Tris(methylcyclopentadienyl)yttrium adsorbed on clean tungsten (110) surface (1.13 nm² cell) was studied in transition-state theory on rev-vdW-DF2//r2SCAN+rVV10 (remark: this method missed its lab check on desorption; crowded by its periodic images; the adsorbed molecule has a nearly broken bond), where its Arrhenius activation energy Ea,des for desorption of the intact molecule, T = 250 °C equals 3.45 eV, its log10 of the rate coefficient for molecular desorption in s⁻¹ at 150 °C equals -21.0, its log10 of the rate coefficient for molecular desorption in s⁻¹ at 250 °C equals -13.1, its log10 of the rate coefficient for molecular desorption in s⁻¹ at 350 °C equals -7.8 and its log10 of the rate coefficient for molecular desorption in s⁻¹ at 450 °C equals -4.0.